DFT results

A neutral O interstitial in AgCuAl₂O₄ (P6̄m2) (32-atom supercell, referenced to the pure elements) was studied in PBE, where its E_f equals 0.72 eV.
Cu substituting for Cd (site 4 of 5) in MgCd5Te6 (P3m1) (1 in 15) was studied in r2SCAN+D4 (remark: doubtful: it includes the strain energy of another functional's geometry), where its energy of substitution equals 1.55 eV.
Within SevenNet-l3i5 (machine-learned potential), HfSn₂GeO₈ (P1̄) is found to have a volume per atom of 11.9 Å³ per atom.
Within PBE+D3(BJ), a Bi dopant on a Te site (6-fold site) in Bi2Te3-type In₂Te₃ (R3̄m) (doped with 4.76% bismuth) is found to have an a of 4.298 Å, a cell parameter along the c axis of 28.09 Å, an avg. dopant–NN distance (6 neighbors) of 3.142 Å and a change in cell volume per atom of -0.077 %.
Within PET-OMat-S (machine-learned potential), the (100) surface of epsilon-Ti2N (P42/mnm) (19.8 Å film) is found to have an E_surf of 2.55 J/m².
Within PBE, the (001) rutile VO₂ surface (P4₂/mnm) (4.3 Å thin film) is found to have an electronic density of states near the Fermi level (within about 0.2 eV) of 0.353 states/eV per atom, a spin polarization around the Fermi energy of 98.69 % and a maximum atom-resolved spin moment of 0.824 μ_B.
the (112̄0) ordered Ga₀.₄Al₀.₆Sb surface (Cm) (6.5 Å thin film) was studied in r2SCAN, where its E_vac − E_CBM equals 4.75 eV.
Within PBE, the (100) surface of MnP-type ZrTe (Pnma) (7.4 Å film) is found to have an electronic density of states near the Fermi level (within about 0.2 eV) of 0.675 states/eV per atom.
Within PBEsol, HfAl (P6̄m2) is found to have an electronic density of states near the Fermi level (within about 0.2 eV) of 1.074 states/eV per atom and a mean Fermi velocity ⟨v_F⟩ of 3.765 10⁵ m/s.
A Sb dopant on a Si site (6-fold site) in ordered Sn₀.₅Ge₁.₅SiN₄ (R3m) (1 out of 4) was studied in PBEsol, where its a equals 5.900 Å, its cell parameter along the c axis equals 14.51 Å, its avg. dopant–NN distance (6 neighbors) equals 2.103 Å and its change in cell volume per atom equals 4.760 %.
Within r2SCAN, alpha-ZrSi (Pnma) is found to have an electronic density of states near the Fermi level (within about 0.4 eV) of 0.280 states/eV per atom.
antifluorite Ir₂P was studied in rev-vdW-DF2, where its electronic density of states near the Fermi level (within about 0.2 eV) equals 0.303 states/eV per atom and its mean Fermi velocity ⟨v_F⟩ equals 9.815 10⁵ m/s.
Within HSE06@PBE, the (001) surface of rutile SnO2 (P42/mnm) (6.5 Å film) is found to have an E_vac − E_CBM of 6.13 eV. Experiment gives SnO2 (P42/mnm) an electron affinity of 4.8 eV.
Within PBEsol, CsCl-type IrAl (remark: doubtful) is found to have an electronic density of states near the Fermi level (within about 0.4 eV) of 0.258 states/eV per atom.
Within RPBE, NiAgCu₄ (Cm) is found to have a volume per atom of 13.3 Å³ per atom.
ordered Rb₀.₂₅Na₀.₇₅H (Pm3̄m) was studied in PBE, where its E_form equals -0.09 eV per atom.